{"formula": "m-HfO2", "case": "substitutional nitrogen impurity at the oxygen site next to interstitial lithium (N_O–Li_i), in its lowest form at each charge", "xc": "HSE06", "remark": "not checked against measurements", "formation energy change ΔE_form of the defect in charge state 0 for a -1.5% hydrostatic change in cell volume [meV]": 83, "formation energy change ΔE_form of the defect in charge state 0 for a +1.5% hydrostatic change in cell volume [meV]": -77, "strain-induced shift in formation energy under -2% in-plane biaxial strain on (001), charge state q = 0 [meV]": 164, "strain-induced shift in formation energy under +2% in-plane biaxial strain on (001), charge state q = 0 [meV]": -144, "strain-induced shift in formation energy for charge state q = 0, uniaxial stress along [100], ε = -1% [meV]": 54, "strain-induced shift in formation energy for charge state q = 0, uniaxial stress along [100], ε = +1% [meV]": -52}
{"formula": "cubic In2O3", "case": "substitutional bromine impurity at the oxygen site (BrO), in its lowest form at each charge", "xc": "HSE06", "remark": "not checked against measurements", "hydrostatic strain-induced shift in formation energy for charge state q = +3 at ΔV/V = -1.5%, with EF at the valence band maximum [meV]": 330, "hydrostatic strain-induced shift in formation energy for charge state q = +3 at ΔV/V = +1.5%, with EF at the valence band maximum [meV]": -325, "formation energy relative to the unstrained crystal at -2% biaxial strain in the (001) plane, most stable orientation, defect charge +3, Fermi energy at the valence band edge [meV]": 376, "formation energy relative to the unstrained crystal at +2% biaxial strain in the (001) plane, most stable orientation, defect charge +3, Fermi energy at the valence band edge [meV]": -475, "formation enthalpy change of the defect in charge state +3 with uniaxial loading along [110] to -1% strain, preferred orientation, Fermi energy at the valence-band edge [meV]": 38, "formation enthalpy change of the defect in charge state +3 with uniaxial loading along [110] to +1% strain, preferred orientation, Fermi energy at the valence-band edge [meV]": -91}